Simulation summary

We ran MACE-MPA-0 (machine-learned potential) on VBiO4 [Cmmm] (remark: doubtful: it relaxed to a cell whose proportions differ from the given one's by over 8%) and found that its lowest zone-center optical phonon frequency (negative if imaginary) is -54.84 cm^-1.

We ran PET-MAD-S 1.6 (machine-learned potential) on Li10LaBa [Pmmm] (remark: doubtful: it relaxed to a cell whose proportions differ from the given one's by over 8%) and found that its lowest zone-center optical phonon frequency (negative if imaginary) is -30.92 cm^-1.

We ran PET-MAD-S 1.6 (machine-learned potential) on ScInAlN3 [P3m1] and found that its lowest zone-center optical phonon frequency (negative if imaginary) is 145.1 cm^-1.

We ran PET-OMat-S (machine-learned potential) on Ga3PAsSb [Imm2] and found that its lowest zone-center optical phonon frequency (negative if imaginary) is 59.77 cm^-1.

When FeAgC2O6 [R-3] (under uniaxial strain of -3% in the [0001] direction) is calculated with PBE (remark: not the ground state), the lowest zone-center optical phonon frequency (negative if imaginary) is 100.1 cm^-1.

When NbAlSr2O6 [P4/mmm] is calculated with PBE, the lowest zone-center optical phonon frequency (negative if imaginary) is 66.44 cm^-1.

We ran PET-MAD-S 1.6 (machine-learned potential) on ordered Si0.5Ge0.5 [P3m1] (biaxially strained by +2% in the (10-10) plane, cell otherwise fixed) and found that its lowest zone-center optical phonon frequency (negative if imaginary) is 69.28 cm^-1.

We ran GFN1-xTB (tight binding) on Al3GaInP5 [Imm2] and found that its lowest zone-center optical phonon frequency (negative if imaginary) is 57.95 cm^-1.